DFT results

formula	space group	case	method	remark	result
SrTa4O11	P6_322, #182	Mo_Ta defect (site 2 of 2), 1 of 8 replaced	BLYP	doubtful: it includes the strain energy of another functional's geometry	ΔE_sub 3.9 eV
Cs4RhO4	C2/m, #12	-	vdW-DF-cx	-	magnetic moment per atom 0.3 μ_B/atom
Mg15CuSi8	Cm, #8	-	r²SCAN	-	a-axis lattice constant 13.92 Å; lattice constant b 8.259 Å; unit cell dimension c 10.54 Å
tetragonal Sr2NiWO6	-	Cu_Ni defect, 1 of 4 replaced	r²SCAN	doubtful	ΔE_sub 1.5 eV
InTaO4	I4_1md, #109	v_O^{0} defect (next to 1 In and 2 Ta), supercell of 24 atoms	MVS	-	median energy of optical excitations 7.200 eV
Ba2MgP2	Ibam	neutral Mg interstitial, 30-atom cell, from the pure elements	GGA-PBEsol	-	E_f 1.3 eV
Al3GaBP5	Cm	-	r²SCAN	-	polycrystalline P-wave velocity 7.974 km s⁻¹; polycrystalline shear wave velocity 4.666 km s⁻¹; θD from elastic constants 582.5 K
TiPt3Si3Ge	Pm	-	HSE12s	-	near-Fermi-level density of states (DOS, window half-width ≈ 0.4 eV) 0.370 states/eV per atom
CaPb2SnS4	P2/m	-	GGA-PBEsol	-	θD from elastic constants 265.5 K
Zr7C3N4	Cm, #8	As_N defect (site 2 of 4), 1 of 12 replaced	HSE	-	near-Fermi-level density of states (DOS, window half-width ≈ 0.4 eV) 0.204 states/eV per atom
211 MAX phase Hf2AlC(10-10) surface	-	11.2 Å thick film	r²SCAN	-	near-Fermi-level density of states (DOS, window half-width ≈ 0.2 eV) 0.500 states/eV per atom
In4Sn3O12	P1, #1	-	HSE	-	median energy of optical excitations 10.11 eV
SrMgGa4	P6/mmm, #191	-	r²SCAN	-	formation energy from the elements -0.4 eV per atom
Ga3B2P5	R3m, #160	v_Ga^{0} defect (site 1 of 3), relative to the pure elements, supercell of 30 atoms	r²SCAN	-	E_f 3.2 eV
ScIn2AlN4	R3m, #160	-	r²SCAN	-	me* 0.44 m_0
Y8Ge3Se5	R-3m, #166	-	GGA-PBEsol	-	near-Fermi-level density of states (DOS, window half-width ≈ 0.4 eV) 0.268 states/eV per atom